Calculated properties

| compound | case | method | remark | result |
|---|---|---|---|---|
| zinc blende AlN doped with 25% Er on the cation sites | σ = 0, single SQS configuration, Al36Er12N48 | HSE06 on r2SCAN+rVV10 geometries | not checked against measurements | energy relative to the wurtzite phase 116.8 meV per formula unit |
| amorphous phase of In-Ga-Zn-O with 5:1:6 cation stoichiometry | O atom (bonded to 1 In and 3 Zn; 3.01 Å from the defect) at an O vacancy holding one H (charge -1; as H on metal; the missing O was bonded to 1 In, 1 Ga and 1 Zn; nearest metals Ga at 1.6 Å, In at 2.2 Å, Zn at 2.9 Å, In at 3.3 Å and In at 3.5 Å) | HSE06 on r2SCAN geometries | such values missed their lab check; a learned potential made the glass; it may ionize in a larger cell; metals trap two of the electrons, and in HSE06 such forms are almost never as stable as charge +1 | ¹⁷O quadrupole coupling constant (C_Q) 1.59 MHz |